DFT results

With DFT (r2SCAN), we obtain for O at the asymmetric 35.4° grain boundary (1 -4 1)/(-11 -4 5) (Σ27) in fcc Cu (lowest-energy structure located, 2.46 solutes per nm²) (remark: not checked against measurements; the solute changed the boundary's structure; includes a gain of the host's own) an average segregation energy per solute atom, referenced to the solute's most stable site in bulk Cu (negative = bound) of -1.36 eV.